We ran transition-state theory on optB88-vdW//r2SCAN+rVV10 on the reaction O-H* + Ti(NMe2)4 → O-Ti(NMe2)3* + HNMe2 (Ti(NMe2)4 = tetrakis(dimethylamido)titanium) on non-crystalline SiO2 with 4.1 surface OH groups per square nanometer (1.45 nm² slab cell, gas phase at 10 Pa) (remark: r2SCAN+rVV10 missed its lab check on sticking probabilities; a higher saddle may lie on the way; an unconfirmed saddle; one patch of a glass that a learned potential made; the saddle may be that of another motion; the slab has a lower form; with estimated vibrations) and found that its decadic logarithm of the rate coefficient in s⁻¹ for reaction out of the adsorbed state at 250 °C is 11.1, its log10(k_rev/s⁻¹) at 250 °C is 11.1 and its log10 of the fraction of impinging molecules that react at 250 °C is 0.0.